crystal; space group; system; theory; remark; result
diamond-cubic Ge; -; substitutional B next to substitutional N, at the measured lattice, charge 0, C3v symmetry, atom: the defect's N, with 3 Ge as neighbours; r2SCAN; -; "largest wavenumber from the one-atom partial Hessian (rest of the lattice frozen) 526 cm-1; middle principal Einstein frequency of the atom with the rest of the lattice held fixed 525 cm-1; Einstein-oscillator wavenumber ν̃_E for one atom vibrating along its axis of smallest force constant in an otherwise rigid lattice 249 cm-1"
monoclinic HfO2; -; S replacing O next to Sn replacing Hf, charge -2, on the O site with 3 Hf at 2.04 to 2.14 Å; r2SCAN; -; Bader charge on a single O atom at 5.3 Å from the defect centre -1.29 e
HfC; Fm-3m; Pd on Hf's site, rich limits set by the pure elements or spontaneous vacancies, ignoring other compounds; optB86b-vdW on r²SCAN geometries; not checked against measurements; "Pd impurity formation energy in the Hf-rich limit, referenced to bulk Pd 4.73 eV; Pd impurity formation energy in the C-rich limit, referenced to bulk Pd 3.31 eV"
baddeleyite (O2Zr); -; F replacing O next to Ga replacing Zr, charge +1, spin 1/2, on the O site with 3 Zr at a mean 2.09 Å, about C1 symmetry, nucleus: Zr with 7 O at 2.03 to 2.30 Å, 2.3 Å from the atom with the most spin; r²SCAN on HSE06 geometries; "a lower, rearranged state exists; the isotropic part lacks core polarization; in a test radical the isotropic part was over 25% off the all-electron value"; ⁹¹Zr anisotropic hyperfine coupling constant b (A∥ = a + 2b) 0.49 MHz
In-Ga-Zn oxide (amorphous, 2:1:3 metal atomic ratio); -; O atom (bonded to 1 In and 3 Zn at 1.95 to 2.39 Å), defect-free, quenched sample 3; r²SCAN with semicore states; "such values missed their lab check; a learned potential made the glass"; NQCC C_Q for ¹⁷O -2.27 MHz
bare TiN(100) surface; -; "surface Ti atom (bonded to 5 N, and to C of the adsorbate; 0.1 Å below the adsorbate-free surface's top heavy atom; one of 4 alike) beside reacted CF (split into C (on N and Ti) and F (on Ti)), coverage 0.86 per nm²"; PBEsol ΔSCF on r²SCAN+rVV10 geometries; "its lab check passed, but had no case like this; other products may be lower"; ΔEB(Ti 2p3/2) relative to the substrate line 0.10 eV
CH3NHCH2CH2N(CH3)CH3 adsorbed on Al-terminated Ni2Al3(10-11); -; -; r²SCAN+rVV10//rev-vdW-DF2; the same calculation in rev-vdW-DF2 missed its lab check; "binding energy to the surface (negative if bound) -2.00 eV; E_form (ref. CH4(g), NH3(g), H2(g)) 3.61 eV"
the reaction BH3* → BH2* + H* on Ir(111) precovered with 3.1 acac per nm²; -; 1.61 nm² cell, acac: acetylacetonate; RPBE//rev-vdW-DF2; "the layer has a lower arrangement that the search missed; the search may have missed a lower arrangement of the layer; no saddle was found on the path; the clean surface's cell may differ in width; the clean surface's value is doubtful; further bonds break past the saddle; the top lies below the separated reactants or products"; coverage-induced shift of the proposed path's energy maximum (vs. clean surface, gas-phase reference) 0.55 eV